DFT results

crystal & symmetry & case & method & remark & result & lab value \\
\hline
MgAl7 & P-6m2 & - & PBE & - & bulk modulus B$_0$ 67 GPa & - \\
PtRu$_3$ & Imm2 & (100) surface plane, thickness t = 8.1 Å & r2SCAN & - & D(E) averaged from about 0.2 eV below to about 0.2 eV above E$_F$ 1.407 states/eV per atom & - \\
Nb2Rh5Cu2Al5 & P4mm & Sn substituting for Al (site 4 of 5), 10% Sn & r2SCAN & doubtful: the average over energy may be far from the value at the Fermi level itself, and can even change the other way & D(E) averaged from about 0.4 eV below to about 0.4 eV above E$_F$ 0.410 states/eV per atom & - \\
Ga$_3$PAs$_2$ & Imm2 & (010) surface plane, thickness t = 11.8 Å & HSE06@PBE & - & conduction band minimum below the vacuum level 3.79 eV & - \\
NaKF$_2$ & R$\bar{3}$m & (11$\bar{2}$0) surface plane, thickness t = 5.2 Å & PBEsol & - & valence band maximum below the vacuum level 5.68 eV & - \\
ZnCd$_2$MgTe$_4$ & Cm & - & revPBE+D3(BJ) & - & theoretical electronic band gap 1.09 eV & - \\
Bi$_2$Te$_3$ & R$\bar{3}$m & 2D sheet, thickness of 3 layers & LDA & - & valence band maximum below the vacuum level 5.18 eV & Bi2Te3 (R-3m): ionisation energy = 5.3 eV (photoemission threshold) \\
Si2CGe & P63mc & (11-20) surface, 3.4 Å film & PBEsol & - & average nearest-neighbour interatomic distance 1.927 Å; z$_{max}$ − z$_{min}$ of the slab's atomic positions 2.883 Å; shortest interatomic distance 1.773 Å & - \\
PtTiGe$_2$ & Pmn2$_1$ & (100) surface plane, thickness t = 3.7 Å & r2SCAN & - & conduction band minimum below the vacuum level 4.26 eV & - \\
GeSiN$_2$O & P2$_1$ & (001) surface plane, thickness t = 9.6 Å & HSE06@PBE & - & valence band maximum below the vacuum level 7.44 eV & - \\
Mg2CdZn2O5 & Cm & neutral Cd-on-Zn antisite (site 1 of 2), 30-atom cell & r2SCAN & - & mean outward displacement of first-shell atoms from the defect site 0.179 Å; greatest distance moved by any host atom 0.188 Å & - \\
BiSb$_3$Te$_6$ & - & $\mathrm{Br_{Te}}$ defect (site 1 of 6) in a sheet, on 1 of 12 sublattice sites & PBE & doubtful & electron work function 4.37 eV & - \\